Simulation summary

[DFT (r2SCAN)] cubic AlCoMnTa (#216): average electron effective mass = 1.05 m0
[BEEF-vdW] Sr2AsCl (R-3m): average electron effective mass = 0.29 m0